Calculated properties

At the PET-MAD-S 1.6 (machine-learned potential) level, InAlAg2Te4 [I-4] shows an average volume per atom of 32.3 Å^3/atom.

At the PBE+D3(BJ) level, VBiS4 [P-6m2] (ferromagnetic (0001) planes stacked antiferromagnetically) shows an average volume per atom of 20.1 Å^3/atom.